Relaxed structures from a DFT study of TaCl5 adsorbed on W(110), with half a layer of O in threefold hollows (2×1)

They can include metastable forms and reference structures, such as a clean host or a free molecule. Learned potentials proposed many of the starting structures, and made any amorphous part.

A slab (Cl5O8TaW64), relaxed in r2SCAN+rVV10 with the first 32 atoms held:
78
Lattice="10.9511 0 0 -3.6504 10.3248 0 0 0 29" pbc="T T F"
W 0.913 1.291 5
W 3.65 1.291 5
W 6.388 1.291 5
W 9.126 1.291 5
W 0 3.872 5
W 2.738 3.872 5
W 5.476 3.872 5
W 8.213 3.872 5
W -0.913 6.453 5
W 1.825 6.453 5
W 4.563 6.453 5
W 7.301 6.453 5
W -1.825 9.034 5
W 0.913 9.034 5
W 3.65 9.034 5
W 6.388 9.034 5
W 0 0 7.235
W 2.738 0 7.235
W 5.476 0 7.235
W 8.213 0 7.235
W -0.913 2.581 7.235
W 1.825 2.581 7.235
W 4.563 2.581 7.235
W 7.301 2.581 7.235
W -1.825 5.162 7.235
W 0.913 5.162 7.235
W 3.65 5.162 7.235
W 6.388 5.162 7.235
W -2.738 7.744 7.235
W 0 7.744 7.235
W 2.738 7.744 7.235
W 5.476 7.744 7.235
W 9.107 1.309 9.447
W 8.195 3.892 9.443
W 0.904 9.046 9.446
W 0.912 1.297 9.492
W 3.654 1.29 9.472
W 6.383 1.3 9.501
W -0.012 3.871 9.485
W 2.722 3.878 9.48
W 5.455 3.894 9.508
W 1.819 6.433 9.476
W -0.913 6.452 9.491
W 4.553 6.462 9.509
W 7.27 6.476 9.464
W -1.826 9.043 9.488
W 3.648 9.042 9.501
W 6.368 9.053 9.45
W 10.88 0.102 11.636
W 9.953 2.695 11.636
W 9.025 5.245 11.646
W 2.608 7.788 11.575
W 8.095 7.848 11.643
W 5.427 0.001 11.727
W 1.844 2.532 11.709
W 4.467 2.638 11.661
W 7.322 2.58 11.695
W 6.392 5.17 11.71
W -0.016 7.697 11.683
W -0.874 10.283 11.707
W 4.59 10.324 11.663
W 0.93 5.119 11.773
W 3.578 5.183 11.781
W 5.502 7.77 11.76
O 1.358 0.875 12.844
O 5.912 3.502 12.845
O -0.538 6.062 12.85
O -1.392 8.626 12.839
O 6.885 0.975 12.851
O 0.404 3.393 12.875
O 5.057 6.13 12.914
O 4.857 9.011 13.383
Cl 2.341 5.374 13.881
Cl 2.046 8.743 13.996
Ta 4.344 9.203 15.133
Cl 6.434 9.813 15.809
Cl 6.937 0.676 16.033
Cl 4.156 7.261 16.248

A slab (Cl5O8TaW64), relaxed in r2SCAN+rVV10 with the first 32 atoms held:
78
Lattice="10.9511 0 0 -3.6504 10.3248 0 0 0 29" pbc="T T F"
W 0.913 1.291 5
W 3.65 1.291 5
W 6.388 1.291 5
W 9.126 1.291 5
W 0 3.872 5
W 2.738 3.872 5
W 5.476 3.872 5
W 8.213 3.872 5
W -0.913 6.453 5
W 1.825 6.453 5
W 4.563 6.453 5
W 7.301 6.453 5
W -1.825 9.034 5
W 0.913 9.034 5
W 3.65 9.034 5
W 6.388 9.034 5
W 0 0 7.235
W 2.738 0 7.235
W 5.476 0 7.235
W 8.213 0 7.235
W -0.913 2.581 7.235
W 1.825 2.581 7.235
W 4.563 2.581 7.235
W 7.301 2.581 7.235
W -1.825 5.162 7.235
W 0.913 5.162 7.235
W 3.65 5.162 7.235
W 6.388 5.162 7.235
W -2.738 7.744 7.235
W 0 7.744 7.235
W 2.738 7.744 7.235
W 5.476 7.744 7.235
W 8.198 3.88 9.449
W 0.896 9.046 9.445
W 6.366 9.046 9.448
W 0.907 1.298 9.494
W 3.635 1.308 9.464
W 6.371 1.31 9.506
W 9.11 1.301 9.463
W 0.001 3.868 9.504
W 2.717 3.882 9.487
W 5.46 3.893 9.515
W -0.912 6.454 9.492
W 1.811 6.457 9.469
W 4.559 6.464 9.5
W 7.289 6.465 9.456
W -1.834 9.041 9.488
W 3.641 9.046 9.494
W 10.84 0.058 11.639
W 9.918 2.679 11.646
W 8.111 7.83 11.646
W 2.645 7.856 11.641
W 5.38 0.079 11.663
W 1.841 2.558 11.748
W 4.461 2.649 11.711
W 7.33 2.553 11.714
W 6.424 5.134 11.707
W 3.581 5.249 11.699
W 9.057 5.231 11.653
W 0.013 7.733 11.695
W 5.494 7.714 11.704
W -0.907 10.288 11.687
W 4.571 10.292 11.718
W 0.94 5.188 11.761
O 1.304 0.836 12.822
O -0.513 6.114 12.849
O -1.389 8.652 12.835
O 6.802 0.902 12.861
O 5.956 3.491 12.867
O 5.065 6.082 12.871
O 4.082 8.645 12.855
O 0.458 3.4 13.103
Cl 2.223 5.586 13.989
Cl 3.21 2.538 14.157
Ta 1.008 3.478 15.023
Cl -0.819 4.702 15.568
Cl 0.252 1.455 15.672
Cl 2.216 4.038 16.891

A slab (Cl5O8TaW64), relaxed in r2SCAN+rVV10 with the first 32 atoms held:
78
Lattice="10.9511 0 0 -3.6504 10.3248 0 0 0 29" pbc="T T F"
W 0.913 1.291 5
W 3.65 1.291 5
W 6.388 1.291 5
W 9.126 1.291 5
W 0 3.872 5
W 2.738 3.872 5
W 5.476 3.872 5
W 8.213 3.872 5
W -0.913 6.453 5
W 1.825 6.453 5
W 4.563 6.453 5
W 7.301 6.453 5
W -1.825 9.034 5
W 0.913 9.034 5
W 3.65 9.034 5
W 6.388 9.034 5
W 0 0 7.235
W 2.738 0 7.235
W 5.476 0 7.235
W 8.213 0 7.235
W -0.913 2.581 7.235
W 1.825 2.581 7.235
W 4.563 2.581 7.235
W 7.301 2.581 7.235
W -1.825 5.162 7.235
W 0.913 5.162 7.235
W 3.65 5.162 7.235
W 6.388 5.162 7.235
W -2.738 7.744 7.235
W 0 7.744 7.235
W 2.738 7.744 7.235
W 5.476 7.744 7.235
W 9.11 1.298 9.444
W 1.811 6.454 9.448
W 0.898 1.289 9.487
W 3.635 1.31 9.47
W 6.368 1.309 9.5
W -0.004 3.873 9.488
W 2.724 3.873 9.474
W 5.457 3.89 9.522
W 8.194 3.882 9.452
W -0.934 6.472 9.495
W 4.548 6.459 9.505
W 7.282 6.472 9.469
W -1.825 9.045 9.505
W 0.904 9.047 9.451
W 3.658 9.04 9.491
W 6.383 9.042 9.463
W 10.855 0.123 11.648
W 8.998 5.248 11.647
W 5.389 0.081 11.658
W 1.823 2.583 11.729
W 4.491 2.623 11.718
W 7.331 2.554 11.701
W 9.945 2.654 11.657
W 0.869 5.146 11.685
W 6.394 5.145 11.716
W 3.491 5.267 11.712
W 0.032 7.734 11.696
W 2.633 7.8 11.651
W 5.522 7.782 11.704
W 8.149 7.791 11.737
W -0.897 10.311 11.703
W 4.556 10.298 11.688
O 0.361 3.507 12.846
O -0.505 6.08 12.84
O 1.353 0.89 12.862
O 6.839 0.904 12.852
O 6.004 3.502 12.859
O -1.305 8.679 12.864
O 5.018 6.089 12.976
O 4.073 8.57 12.996
Cl 3.264 3.398 13.706
Cl 6.941 8.254 13.848
Ta 3.928 7.095 14.416
Cl 1.866 6.452 15.131
Cl 5.091 5.695 15.818
Cl 4.074 8.896 15.828

A slab (Cl5O8TaW64), relaxed in r2SCAN+rVV10 with the first 32 atoms held:
78
Lattice="10.9511 0 0 -3.6504 10.3248 0 0 0 29" pbc="T T F"
W 0.913 1.291 5
W 3.65 1.291 5
W 6.388 1.291 5
W 9.126 1.291 5
W 0 3.872 5
W 2.738 3.872 5
W 5.476 3.872 5
W 8.213 3.872 5
W -0.913 6.453 5
W 1.825 6.453 5
W 4.563 6.453 5
W 7.301 6.453 5
W -1.825 9.034 5
W 0.913 9.034 5
W 3.65 9.034 5
W 6.388 9.034 5
W 0 0 7.235
W 2.738 0 7.235
W 5.476 0 7.235
W 8.213 0 7.235
W -0.913 2.581 7.235
W 1.825 2.581 7.235
W 4.563 2.581 7.235
W 7.301 2.581 7.235
W -1.825 5.162 7.235
W 0.913 5.162 7.235
W 3.65 5.162 7.235
W 6.388 5.162 7.235
W -2.738 7.744 7.235
W 0 7.744 7.235
W 2.738 7.744 7.235
W 5.476 7.744 7.235
W 0.893 1.294 9.482
W 3.632 1.298 9.454
W 6.368 1.297 9.497
W 9.11 1.296 9.454
W -0.006 3.884 9.499
W 2.731 3.883 9.468
W 5.471 3.886 9.507
W 8.207 3.885 9.464
W -0.922 6.468 9.503
W 1.815 6.468 9.462
W 4.553 6.471 9.497
W 7.284 6.465 9.462
W -1.832 9.038 9.499
W 0.899 9.045 9.456
W 3.639 9.047 9.507
W 6.373 9.046 9.453
W 5.364 0.121 11.672
W 10.845 0.099 11.652
W 1.825 2.565 11.698
W 4.486 2.606 11.713
W 7.329 2.603 11.68
W 9.982 2.618 11.693
W 6.343 5.144 11.688
W 0.887 5.164 11.681
W 3.519 5.254 11.696
W 8.982 5.27 11.696
W 0.022 7.732 11.71
W 5.49 7.717 11.715
W 2.638 7.825 11.667
W 8.119 7.807 11.673
W -0.919 10.291 11.701
W 4.588 10.303 11.716
O 0.474 3.516 12.83
O 4.074 8.656 12.849
O 1.344 0.871 12.863
O -0.465 6.108 12.859
O 5.026 6.105 12.873
O -1.421 8.645 12.851
O 6.868 0.892 12.973
O 5.979 3.384 13.018
Cl 8.789 3.438 13.697
Cl 3.233 3.52 13.678
Ta 5.797 1.884 14.425
Cl 4.056 0.605 15.151
Cl 7.374 0.806 15.713
Cl 5.716 3.623 15.925

A slab (Cl5O8TaW64), relaxed in r2SCAN+rVV10 with the first 32 atoms held:
78
Lattice="10.9511 0 0 -3.6504 10.3248 0 0 0 29" pbc="T T F"
W 0.913 1.291 5
W 3.65 1.291 5
W 6.388 1.291 5
W 9.126 1.291 5
W 0 3.872 5
W 2.738 3.872 5
W 5.476 3.872 5
W 8.213 3.872 5
W -0.913 6.453 5
W 1.825 6.453 5
W 4.563 6.453 5
W 7.301 6.453 5
W -1.825 9.034 5
W 0.913 9.034 5
W 3.65 9.034 5
W 6.388 9.034 5
W 0 0 7.235
W 2.738 0 7.235
W 5.476 0 7.235
W 8.213 0 7.235
W -0.913 2.581 7.235
W 1.825 2.581 7.235
W 4.563 2.581 7.235
W 7.301 2.581 7.235
W -1.825 5.162 7.235
W 0.913 5.162 7.235
W 3.65 5.162 7.235
W 6.388 5.162 7.235
W -2.738 7.744 7.235
W 0 7.744 7.235
W 2.738 7.744 7.235
W 5.476 7.744 7.235
W 9.117 1.304 9.44
W 6.375 9.041 9.446
W 0.899 1.285 9.481
W 3.629 1.306 9.454
W 6.37 1.309 9.494
W -0.012 3.877 9.487
W 2.733 3.868 9.478
W 5.455 3.887 9.513
W 8.193 3.889 9.459
W -0.925 6.462 9.504
W 1.818 6.458 9.46
W 4.546 6.466 9.515
W 7.289 6.465 9.481
W -1.83 9.044 9.496
W 0.91 9.048 9.466
W 3.642 9.045 9.492
W 5.388 0.12 11.643
W 10.874 0.078 11.649
W 9.947 2.686 11.648
W 5.475 7.759 11.647
W 1.823 2.549 11.72
W 4.503 2.619 11.702
W 7.322 2.571 11.685
W 0.901 5.144 11.669
W 6.364 5.159 11.748
W 9.039 5.188 11.7
W 3.497 5.28 11.747
W -0.022 7.712 11.668
W 8.076 7.856 11.707
W -0.899 10.296 11.697
W 4.584 10.313 11.681
W 2.625 7.771 11.759
O 6.865 0.919 12.834
O 0.395 3.48 12.844
O -0.403 6.058 12.842
O 1.327 0.864 12.862
O 6.006 3.468 12.878
O -1.352 8.675 12.856
O 4.224 8.727 12.971
O 5.022 6.017 13.139
Cl 3.268 3.366 13.667
Cl 7.884 6.054 13.694
Ta 3.877 7.128 14.23
Cl 1.695 8.224 14.167
Cl 5.475 8.212 15.502
Cl 3.121 5.771 15.911

A slab (Cl5O8TaW64), relaxed in r2SCAN+rVV10 with the first 32 atoms held:
78
Lattice="10.9511 0 0 -3.6504 10.3248 0 0 0 29" pbc="T T F"
W 0.913 1.291 5
W 3.65 1.291 5
W 6.388 1.291 5
W 9.126 1.291 5
W 0 3.872 5
W 2.738 3.872 5
W 5.476 3.872 5
W 8.213 3.872 5
W -0.913 6.453 5
W 1.825 6.453 5
W 4.563 6.453 5
W 7.301 6.453 5
W -1.825 9.034 5
W 0.913 9.034 5
W 3.65 9.034 5
W 6.388 9.034 5
W 0 0 7.235
W 2.738 0 7.235
W 5.476 0 7.235
W 8.213 0 7.235
W -0.913 2.581 7.235
W 1.825 2.581 7.235
W 4.563 2.581 7.235
W 7.301 2.581 7.235
W -1.825 5.162 7.235
W 0.913 5.162 7.235
W 3.65 5.162 7.235
W 6.388 5.162 7.235
W -2.738 7.744 7.235
W 0 7.744 7.235
W 2.738 7.744 7.235
W 5.476 7.744 7.235
W 9.106 1.305 9.443
W 8.198 3.882 9.444
W 7.286 6.467 9.433
W 6.373 9.048 9.447
W 0.909 1.295 9.491
W 3.642 1.297 9.49
W 6.368 1.31 9.522
W -0.012 3.874 9.479
W 2.724 3.88 9.478
W 5.454 3.885 9.513
W -0.916 6.461 9.486
W 1.82 6.466 9.481
W 4.548 6.466 9.515
W -1.841 9.036 9.483
W 0.9 9.043 9.471
W 3.636 9.056 9.497
W 9.923 2.678 11.635
W 6.44 5.155 11.637
W 9.022 5.267 11.65
W 8.111 7.845 11.64
W 2.725 0 11.728
W 5.414 0.009 11.711
W 10.855 0.105 11.652
W 1.774 2.581 11.699
W 7.33 2.558 11.714
W 0.884 5.152 11.719
W 3.566 5.158 11.743
W -0.036 7.746 11.693
W 5.481 7.711 11.684
W 2.611 7.84 11.718
W 4.593 10.29 11.691
W 4.419 2.72 11.77
O -0.537 6.092 12.846
O 1.287 0.925 12.852
O 6.919 0.91 12.852
O 0.397 3.474 12.871
O -1.424 8.636 12.866
O 4.164 8.672 12.867
O 5.988 3.509 12.988
O 5.161 6.006 13.009
Cl 4.197 0.856 13.663
Cl 2.345 6.166 13.68
Ta 5.071 4.636 14.479
Cl 3.396 3.501 15.512
Cl 6.89 3.797 15.606
Cl 5.038 6.482 15.85

A slab (Cl5O8TaW64), relaxed in rev-vdW-DF2 with the first 32 atoms held:
78
Lattice="10.9873 0 0 -3.6624 10.3589 0 0 0 29.0957" pbc="T T F"
W 0.916 1.295 5.017
W 3.662 1.295 5.017
W 6.409 1.295 5.017
W 9.156 1.295 5.017
W 0 3.885 5.017
W 2.747 3.885 5.017
W 5.494 3.885 5.017
W 8.24 3.885 5.017
W -0.916 6.474 5.017
W 1.831 6.474 5.017
W 4.578 6.474 5.017
W 7.325 6.474 5.017
W -1.831 9.064 5.017
W 0.916 9.064 5.017
W 3.662 9.064 5.017
W 6.409 9.064 5.017
W 0 0 7.259
W 2.747 0 7.259
W 5.494 0 7.259
W 8.24 0 7.259
W -0.916 2.59 7.259
W 1.831 2.59 7.259
W 4.578 2.59 7.259
W 7.325 2.59 7.259
W -1.831 5.179 7.259
W 0.916 5.179 7.259
W 3.662 5.179 7.259
W 6.409 5.179 7.259
W -2.747 7.77 7.259
W 0 7.77 7.259
W 2.747 7.77 7.259
W 5.494 7.77 7.259
W 0.909 1.303 9.524
W 3.645 1.313 9.493
W 6.391 1.315 9.536
W 9.139 1.306 9.492
W 0.002 3.882 9.534
W 2.726 3.896 9.515
W 5.477 3.906 9.543
W 8.224 3.893 9.477
W -0.916 6.475 9.522
W 1.817 6.48 9.499
W 4.573 6.486 9.528
W 7.313 6.488 9.484
W -1.841 9.071 9.518
W 0.898 9.078 9.475
W 3.651 9.077 9.523
W 6.386 9.077 9.476
W 5.392 0.085 11.702
W 10.869 0.062 11.676
W 7.349 2.565 11.747
W 4.471 2.665 11.747
W 9.946 2.693 11.686
W 6.44 5.156 11.738
W 3.589 5.27 11.734
W 9.081 5.252 11.689
W 5.506 7.743 11.736
W 0.008 7.762 11.728
W 2.651 7.892 11.678
W 8.133 7.861 11.684
W -0.918 10.326 11.72
W 1.837 2.57 11.78
W 0.931 5.203 11.787
W 4.58 10.33 11.75
O 1.302 0.844 12.866
O 6.827 0.908 12.907
O 5.98 3.508 12.91
O -0.516 6.135 12.893
O 5.085 6.105 12.914
O -1.393 8.684 12.881
O 4.099 8.677 12.901
O 0.458 3.416 13.147
Cl 2.243 5.609 14.021
Cl 3.233 2.547 14.185
Ta 1.03 3.501 15.08
Cl -0.78 4.756 15.649
Cl 0.252 1.475 15.734
Cl 2.281 4.039 16.936

A slab (Cl5O8TaW64), relaxed in vdW-DF2 with the first 32 atoms held:
78
Lattice="11.2424 0 0 -3.7475 10.5994 0 0 0 29.7714" pbc="T T F"
W 0.937 1.325 5.133
W 3.747 1.325 5.133
W 6.558 1.325 5.133
W 9.369 1.325 5.133
W 0 3.975 5.133
W 2.811 3.975 5.133
W 5.622 3.975 5.133
W 8.431 3.975 5.133
W -0.937 6.625 5.133
W 1.873 6.625 5.133
W 4.684 6.625 5.133
W 7.495 6.625 5.133
W -1.874 9.274 5.133
W 0.937 9.274 5.133
W 3.747 9.274 5.133
W 6.558 9.274 5.133
W 0 0 7.428
W 2.811 0 7.428
W 5.622 0 7.428
W 8.431 0 7.428
W -0.937 2.65 7.428
W 1.873 2.65 7.428
W 4.684 2.65 7.428
W 7.495 2.65 7.428
W -1.874 5.299 7.428
W 0.937 5.299 7.428
W 3.747 5.299 7.428
W 6.558 5.299 7.428
W -2.811 7.95 7.428
W 0 7.95 7.428
W 2.811 7.95 7.428
W 5.622 7.95 7.428
W 3.722 1.343 9.716
W 6.55 1.331 9.736
W 9.357 1.334 9.692
W 2.79 3.998 9.711
W 5.61 3.993 9.748
W 8.427 3.986 9.681
W 7.492 6.633 9.708
W 0.911 9.287 9.708
W 3.741 9.29 9.749
W 6.543 9.285 9.71
W 0.924 1.33 9.751
W 0.003 3.98 9.755
W -0.93 6.627 9.756
W 1.864 6.645 9.759
W 4.674 6.639 9.773
W -1.882 9.287 9.762
W 10.103 2.68 11.938
W 2.823 0.004 12.05
W 5.491 0.046 11.971
W 11.114 0.073 11.968
W 7.494 2.583 11.975
W 1.91 2.667 11.996
W 4.546 2.8 11.977
W 3.701 5.346 12.009
W 6.649 5.266 11.995
W 9.325 5.348 11.966
W -0.022 7.945 12.011
W 5.669 7.91 12.021
W 8.307 8.036 11.977
W 2.652 8.115 12.016
W 4.711 10.535 11.997
W 0.931 5.226 12.089
O 6.966 0.896 13.141
O 6.107 3.545 13.158
O 5.259 6.207 13.167
O -0.511 6.26 13.194
O -1.456 8.908 13.184
O 4.271 8.902 13.194
O 1.355 1.024 13.335
O 1.204 3.666 13.719
Cl 2.518 6.403 14.058
Cl 9.917 2.393 14.566
Ta 1.183 2.339 15.171
Cl 3.52 2.214 15.426
Cl 0.697 0.328 16.313
Cl 0.8 3.838 16.893

A slab (Cl5O8TaW64), relaxed in rev-vdW-DF2 with the first 32 atoms held:
78
Lattice="10.9873 0 0 -3.6624 10.3589 0 0 0 29.0957" pbc="T T F"
W 0.916 1.295 5.017
W 3.662 1.295 5.017
W 6.409 1.295 5.017
W 9.156 1.295 5.017
W 0 3.885 5.017
W 2.747 3.885 5.017
W 5.494 3.885 5.017
W 8.24 3.885 5.017
W -0.916 6.474 5.017
W 1.831 6.474 5.017
W 4.578 6.474 5.017
W 7.325 6.474 5.017
W -1.831 9.064 5.017
W 0.916 9.064 5.017
W 3.662 9.064 5.017
W 6.409 9.064 5.017
W 0 0 7.259
W 2.747 0 7.259
W 5.494 0 7.259
W 8.24 0 7.259
W -0.916 2.59 7.259
W 1.831 2.59 7.259
W 4.578 2.59 7.259
W 7.325 2.59 7.259
W -1.831 5.179 7.259
W 0.916 5.179 7.259
W 3.662 5.179 7.259
W 6.409 5.179 7.259
W -2.747 7.77 7.259
W 0 7.77 7.259
W 2.747 7.77 7.259
W 5.494 7.77 7.259
W 0.902 1.289 9.511
W 3.639 1.311 9.483
W 6.39 1.314 9.523
W 9.145 1.31 9.47
W -0.012 3.889 9.518
W 2.742 3.881 9.507
W 5.473 3.899 9.541
W 8.219 3.903 9.486
W -0.927 6.483 9.532
W 1.824 6.481 9.488
W 4.559 6.486 9.544
W 7.312 6.487 9.509
W -1.837 9.072 9.526
W 0.913 9.08 9.494
W 3.651 9.073 9.522
W 6.395 9.072 9.477
W 5.404 0.123 11.679
W 10.906 0.086 11.688
W 4.516 2.629 11.738
W 7.343 2.583 11.719
W 9.977 2.699 11.687
W 0.903 5.16 11.705
W 9.068 5.209 11.734
W -0.025 7.737 11.698
W 5.491 7.786 11.682
W 8.098 7.884 11.744
W -0.903 10.332 11.732
W 4.594 10.351 11.716
W 1.825 2.56 11.757
W 6.381 5.18 11.783
W 3.506 5.3 11.777
W 2.631 7.801 11.795
O 1.334 0.867 12.909
O 6.889 0.926 12.88
O 0.397 3.493 12.893
O 6.025 3.484 12.921
O -0.403 6.082 12.886
O -1.356 8.704 12.898
O 4.239 8.762 13.015
O 5.037 6.032 13.177
Cl 3.279 3.353 13.718
Cl 7.912 6.067 13.741
Cl 1.715 8.22 14.234
Ta 3.906 7.157 14.288
Cl 5.506 8.249 15.562
Cl 3.178 5.771 15.971

A slab (Cl5O8TaW64), relaxed in vdW-DF2 with the first 32 atoms held:
78
Lattice="11.2424 0 0 -3.7475 10.5994 0 0 0 29.7714" pbc="T T F"
W 0.937 1.325 5.133
W 3.747 1.325 5.133
W 6.558 1.325 5.133
W 9.369 1.325 5.133
W 0 3.975 5.133
W 2.811 3.975 5.133
W 5.622 3.975 5.133
W 8.431 3.975 5.133
W -0.937 6.625 5.133
W 1.873 6.625 5.133
W 4.684 6.625 5.133
W 7.495 6.625 5.133
W -1.874 9.274 5.133
W 0.937 9.274 5.133
W 3.747 9.274 5.133
W 6.558 9.274 5.133
W 0 0 7.428
W 2.811 0 7.428
W 5.622 0 7.428
W 8.431 0 7.428
W -0.937 2.65 7.428
W 1.873 2.65 7.428
W 4.684 2.65 7.428
W 7.495 2.65 7.428
W -1.874 5.299 7.428
W 0.937 5.299 7.428
W 3.747 5.299 7.428
W 6.558 5.299 7.428
W -2.811 7.95 7.428
W 0 7.95 7.428
W 2.811 7.95 7.428
W 5.622 7.95 7.428
W 0.922 1.323 9.74
W 3.723 1.337 9.718
W 9.351 1.339 9.695
W 2.809 3.965 9.733
W 8.411 3.996 9.723
W 1.861 6.631 9.695
W 7.491 6.633 9.726
W -1.876 9.28 9.746
W 0.931 9.294 9.701
W 3.74 9.29 9.737
W 6.541 9.281 9.685
W 6.536 1.351 9.752
W -0.01 3.984 9.754
W 5.608 3.989 9.767
W -0.936 6.632 9.754
W 4.686 6.626 9.756
W 5.513 0.094 11.962
W 11.132 0.078 11.957
W 7.512 2.62 12.005
W 10.198 2.75 11.962
W 0.975 5.263 11.995
W 9.271 5.329 12.044
W 3.629 5.467 11.974
W 0.042 7.91 11.991
W 2.701 8.023 11.97
W 5.674 7.96 11.955
W 8.322 8.076 11.972
W -0.912 10.553 12.007
W 4.703 10.558 11.996
W 1.901 2.61 12.071
W 4.584 2.677 12.052
W 6.588 5.312 12.095
O 1.33 0.831 13.176
O 7.036 0.92 13.165
O 0.408 3.569 13.177
O 6.13 3.554 13.194
O -0.379 6.245 13.17
O -1.402 8.865 13.162
O 4.273 8.854 13.305
O 5.109 6.237 13.399
Cl 3.347 2.89 14.247
Cl 8.11 5.742 14.257
Ta 4.088 7.337 14.783
Cl 2.043 8.276 15.462
Cl 5.791 8.532 15.848
Cl 3.957 5.549 16.263
